{"formula": "monoclinic (P21/c) Hf0.5Zr0.5O2 with Y on 12.5% of the cation sites and F on 6.25% of the anion sites", "case": "stress-free, one quasi-random Hf14Zr14Y4O60F4 cell", "xc": "LDA", "remark": "not checked against measurements", "shortest lattice parameter of the pseudocubic cell [Å]": 5.127, "length of the middle pseudocubic axis [Å]": 5.178, "pseudocubic long-axis length [Å]": 5.273}
{"formula": "m-ZrO2", "case": "Ni substitutional on Zr, spin-1/2 center with charge +1 and roughly C1 symmetry", "xc": "DD-PBE0 on HSE06 geometries", "remark": "a lower, rearranged state exists", "spin population summed over all Ni atoms [electrons]": -0.03, "spin population summed over all O atoms [electrons]": 1.05, "spin population summed over all Zr atoms [electrons]": -0.02}
{"formula": "Ga3AlP4", "sg": "#215", "case": "Rh substitutional on Ga, alloy with an ordered atomic arrangement", "xc": "HSE06", "remark": "a lower state may be missing", "full width at half maximum of the emission band at 300 K for electron capture at charge +1 [eV]": 0.28}
{"formula": "amorphous In-Ga-Zn-O (In:Ga:Zn = 1:3:2)", "case": "O atom (bonded to 1 In and 2 Ga; 3.06 Å from the defect) at an O vacancy holding two H (charge 0; as two H on metals; the missing O was bonded to 1 Ga and 3 Zn; nearest metals Zn at 1.7 Å, Zn at 2.0 Å, Ga at 2.3 Å, Zn at 2.9 Å and Ga at 3.2 Å)", "xc": "HSE06 on r2SCAN geometries", "remark": "such values missed their lab check; a learned potential made the glass", "nuclear quadrupole coupling constant C_Q of ¹⁷O [MHz]": 4.15}
{"formula": "layered hexagonal (held flat) AlN with Be on 16.7% of the cation sites and Si on 16.7% of the cation sites", "case": "stress-free, one quasi-random Al32Be8Si8N48 cell", "xc": "r2SCAN+rVV10", "remark": "not checked against measurements", "energy above the wurtzite phase [meV per formula unit]": 307.6}
{"formula": "a Ge dangling bond (backed by two Si and one Ge) with added O near the interface of SiO2 on relaxed Si0.5Ge0.5(001)", "case": "0.9 Å into the Si0.5Ge0.5 from interface 1", "xc": "HSE06", "remark": "one site in one model; the site was built around H, so may be tight; a lower structure may be missing; the passivant also bonds to other atoms; its rebonding leaves an atom further out short of a bond; not checked against measurements", "E_pass (vs. O2 molecules, E_F at Si0.5Ge0.5 midgap, exothermic if negative) [eV]": -3.17, "passivation reaction energy (negative if exothermic) from H2O, releasing H2 (Fermi level at mid-gap of Si0.5Ge0.5) [eV]": -0.55}
{"formula": "a-TiSi2O6", "case": "one CO molecule", "xc": "PBE0-D3(BJ) on r2SCAN+rVV10 geometries", "remark": "not checked against measurements; a learned potential made the glass", "median activation energy of permeability for 5 model cells (peak of the lowest-barrier path across the glass, gas-phase reference) [eV]": 1.02}
{"formula": "Sc-O bond breaking by H2O2(aq), without O-O scission, in Sc2O3 modeled as a Sc(OH)2(H2O)-OSc(OH)2(H2O) cluster", "case": "1 M etchant, 3 more waters treated explicitly, bond from the metal to the incoming group forms first", "xc": "ωB97M-V/C-PCM//B3LYP-D4", "remark": "this method missed its lab check; the change with temperature is unreliable; the metal has fewer neighbors than in many solids, so may react far more easily than its film; the metal may hold too few waters; ωB97M-V's barriers on metals are below measured ones; forms with a further bridge, which can be much lower, were left out", "per-bond log10 TST rate (rate in s⁻¹) for 1 M etchant at T = 80 °C": 6.4}
{"formula": "Al_Zr + V_O complex at the (010)-plane 180° domain wall in Pca2₁ orthorhombic ZrO2", "case": "same tetragonal distortion in both domains, no polar-layer offset, q = +1, complex at nonpolar parent coordinates (0, 0, 0) and (0.25, -0.25, -0.25), 3-coordinate O site, 54 Å² of DW per complex, DW motion without O leaving its cation tetrahedron", "xc": "PBEsol on r2SCAN+rVV10 geometries", "remark": "not checked against measurements", "energy barrier for moving the defect-free domain wall over the same wall area [eV]": 0.098}
{"formula": "the reaction Ta(HN(CH3)2)(N(CH3)2)3N* → Ta(N(CH3)2)3N* + HN(CH3)2* on N-terminated ε-TaN(10-11)", "xc": "harmonic transition-state theory on optB88-vdW//rev-vdW-DF2", "remark": "the same calculation in rev-vdW-DF2 missed its lab check on barriers", "log10 k_f(200 °C) in s⁻¹": 12.0, "log10 k_f(300 °C) in s⁻¹": 12.3, "log10 k_f(400 °C) in s⁻¹": 12.5, "lg(k_rev/s⁻¹) at 300 °C, site-normalised, unit coverages": -5.3}
{"formula": "4H-SiC", "sg": "P63mc", "case": "vanadium (V, which isn't a vacancy) on Si's site next to interstitial C, 4H polytype, charge +2, Cs symmetry, local vibrational mode: the 3rd highest of 3 found about its light atoms, mostly of atoms other than the defect's C, in a phonon gap", "xc": "r2SCAN", "remark": "its lab check passed, but had no case like this; further local modes may be missing", "harmonic isotope shift ν(¹³C) − ν(¹²C) for substitution of the defect C atom [cm⁻¹]": -1.0}
{"formula": "zinc-blende InP", "sg": "F-43m", "case": "Si on In's site next to interstitial H, charge 0", "xc": "r2SCAN", "q_Bader(P) averaged over 3 atoms 2.4 Å from the defect center [e]": -1.00, "q_Bader(In) averaged over 3 atoms 3.1 Å from the defect center [e]": 0.84, "net atomic charge from Bader analysis for one P atom 3.6 Å from the center of the defect [e]": -0.79, "q_Bader(P) averaged over 3 atoms 3.7 Å from the defect center [e]": -0.82, "q_Bader(In) averaged over 6 atoms 4.4 Å from the defect center [e]": 0.82}